Crystal, Symmetry, Functional, Mean electron mass [electron masses]
monoclinic K2LaNpS4, P2/m, r2SCAN+rVV10, 0.77